First-principles data

AgOsO3 in C2/m was studied in r²SCAN, where its net magnetic moment equals 0.00 μB/atom.
K$_{3}$TlBr$_{4}$ in Pm-3m was studied in r2SCAN+rVV10, where its net magnetic moment equals 0.00 μB/atom.
Within GGA-PBE, Th$_{2}$AsI$_{2}$ in R-3m is found to have a net magnetic moment of 0.00 μB/atom.
Rb$_{2}$CrCl$_{4}$ in Cmce was studied in r2SCAN+U+rVV10 (remark: the magnetic order is undecided), where its net magnetic moment equals 0.57 μB/atom.
Within r²SCAN, ZnMnSe$_{2}$ in P3m1 is found to have a net magnetic moment of 0.00 μB/atom.
Na3LaAl2P4 in P2/c was studied in r²SCAN, where its net magnetic moment equals 0.00 μB/atom.
Ni$_{3}$Zr$_{4}$S$_{8}$ in Cm was studied in r²SCAN, where its net magnetic moment equals 0.00 μB/atom.
LiI in P-3m1 was studied in r2SCAN+rVV10, where its net magnetic moment equals 0.00 μB/atom.
Within r²SCAN, Ra$_{2}$MgTeO$_{6}$ in Fm-3m is found to have a net magnetic moment of 0.00 μB/atom.
Within r²SCAN, CrSeO4 in Pm is found to have a net magnetic moment of 0.00 μB/atom.
Ti$_{2}$FeCu$_{3}$Ga$_{2}$ in Pn-3m was studied in r²SCAN, where its net magnetic moment equals 0.00 μB/atom.
Mn$_{2}$Mo$_{2}$O$_{9}$ in R-3 was studied in r2SCAN+U, where its net magnetic moment equals 0.00 μB/atom.
CsNdO$_{2}$ in P6$_{3}$/mmc was studied in r2SCAN+rVV10 (remark: 4f moments left out), where its net magnetic moment equals 0.00 μB/atom.
RbCuSe in Cmcm was studied in r²SCAN, where its net magnetic moment equals 0.00 μB/atom.
Within r2SCAN+U, Na$_{2}$Mn$_{3}$Cl$_{8}$ in R-3m (remark: the magnetic order is undecided) is found to have a net magnetic moment of 0.00 μB/atom.
Rb2NiH2 in I4/mmm was studied in r²SCAN, where its net magnetic moment equals 0.00 μB/atom.